First-principles data

| crystal | space group | functional | result |
|---|---|---|---|
| W3MoCr4 | P4/mmm | r2SCAN | spontaneous magnetization 0.036 T; spin polarization at EF -28 % |
| Ca4GaN | Cmcm | r2SCAN+rVV10 | spontaneous magnetization 0.017 T; spin polarization at EF 44 % |
| TiVC | P3m1 | r2SCAN | spontaneous magnetization 0.22 T; spin polarization at EF -34 % |
| Y3Co13B2 | P6/mmm | r2SCAN | spontaneous magnetization 0.88 T; spin polarization at EF -67 % |
| Ta4CrMn3 | P4/mmm | r2SCAN | spontaneous magnetization 0.080 T; spin polarization at EF -39 % |
| Ni8PtGe2 | Immm | r2SCAN | spontaneous magnetization 0.047 T; spin polarization at EF -13 % |
| Y5PdSb2 | Pnma | r2SCAN+rVV10 | spontaneous magnetization 0.065 T; spin polarization at EF 18 % |
| Rb2Ce2PaSe6 | C2/m | r2SCAN+rVV10 | spontaneous magnetization 0.030 T |
| Ba4AgGe | C2/c | r2SCAN | spontaneous magnetization 0.009 T |
| CePa9O20 | P-1 | r2SCAN | spontaneous magnetization 0.20 T; spin polarization at EF 88 % |
| Cr2VMoO6 | R3 | r2SCAN+U | spontaneous magnetization 0.11 T |
| Na2UO3 | C2/m | r2SCAN+U | spontaneous magnetization 0.27 T |
| Bi2NpO6 | Pnnm | r2SCAN+U | spontaneous magnetization 0.076 T |
| Sr2MnInTe5 | Cmc21 | r2SCAN+rVV10 | spontaneous magnetization 0.16 T; spin polarization at EF 71 % |
| VOI2Br | C2/m | r2SCAN+rVV10 | spontaneous magnetization 0.033 T; spin polarization at EF 64 % |
| MnZn2 | I4/mmm | r2SCAN | spontaneous magnetization 1.03 T; spin polarization at EF -30 % |
| EuCdSn | P63mc | r2SCAN | spontaneous magnetization 0.99 T; spin polarization at EF 75 % |
| SrYMg2Ni8 | R3m | r2SCAN | spontaneous magnetization 0.13 T; spin polarization at EF -67 % |
| LiNiMnO4 | Imma | r2SCAN+U | spontaneous magnetization 0.70 T |
| Fr2FeSe2 | Ibam | r2SCAN+rVV10 | spontaneous magnetization 0.26 T |
| K3SrAm2O6 | C2/m | r2SCAN | spontaneous magnetization 0.62 T; spin polarization at EF 100 % |
| Ba2RhTiO6 | Fm-3m | r2SCAN | spontaneous magnetization 0.091 T; spin polarization at EF -99 % |
| CuCr2O5 | C2/c | r2SCAN+U | spontaneous magnetization 0.44 T; spin polarization at EF 100 % |
| SrInIrO6 | P-31c | r2SCAN | spontaneous magnetization 0.18 T; spin polarization at EF 98 % |